scandium oxide chloride [No. 59] | r²SCAN | density: 2.78 g/cm³ | energy above competing phases: -42 meV/atom | cohesive energy: 5.99 eV/atom